Computed values

With LDA (VWN), we obtain for Sr2CaYMg8Pt4 [No. 8] (remark: doubtful: it includes the strain energy of another functional's geometry) a mixing enthalpy with respect to Amm2 SrCaMg4Pt2 and Amm2 SrYMg4Pt2 of -0.071 meV atom⁻¹.